DFT results

| compound | system | theory | remark | ¹⁷O quadrupolar coupling constant C_Q [MHz] |
|---|---|---|---|---|
| low-density a-InGaZnO$_{4}$ (ρ = 5.24 g/cm³) | O atom (bonded to 2 Ga and 1 Zn; to 2 Ga and 2 Zn without the defect; 2.65 Å from the defect) at an O vacancy holding one H (charge +1; as H on metal; the missing O was bonded to 2 Ga and 1 Zn; nearest metals Ga at 1.7 Å, Ga at 1.8 Å, Zn at 3.4 Å, Ga at 3.9 Å and In at 3.9 Å) | HSE06 on r2SCAN geometries | such values missed their lab check; a learned potential made the glass | -4.26 |